Calculated properties

amorphous Hf93Ge7 oxide | r²SCAN+rVV10 (remark: a learned potential made the glass; this method failed its lab check; its conductivities tend to be low) | Allen-Feldman thermal conductivity (600 K) 0.959 W/(m K)
a-La0.61Al0.29Ba0.1O0.87N0.39 | r²SCAN+rVV10 (remark: a learned potential made the glass; this method failed its lab check; its conductivities tend to be low) | Allen-Feldman thermal conductivity at 300 K 0.675 W/(m K) | thermal diffusivity at 300 K 0.338 mm²/s
a-In15As45Se40 (at.%) | r²SCAN+rVV10 (remark: a learned potential made the glass) | harmonic heat capacity (500 K) 0.297 J/(g K) | harmonic heat capacity (600 K) 0.299 J/(g K)
a-(SiO2)0.66(ZnO)0.34 | r²SCAN+rVV10 (remark: a learned potential made the glass) | electronic dielectric constant 2.47 | static dielectric constant 6.24